{"formula": "Ag6InSn", "sg": "P4/mmm", "xc": "PBE", "computed band gap [eV]": 0.0}
{"formula": "Mg3SeTe2", "sg": "Imm2", "xc": "PBEsol+D3(BJ)", "remark": "doubtful", "hole mass (harmonic mean over directions) [m_e]": 0.758}